{"formula": "chlorine-doped 2H-WSe2 (P63/mmc) at a doping level of 5.0×10²⁰ atoms/cm³ (1.56% Se-site substitution)", "case": "layered crystal in bulk form, neutral dopant superlattice, r2SCAN+rVV10 cell parameters of the undoped host, SOC excluded", "xc": "LAK on r2SCAN+rVV10 geometries", "remark": "not checked against measurements", "Cl character of the CBM [%]": 1.9, "minority-spin CBM minus majority-spin CBM [eV]": 0.029}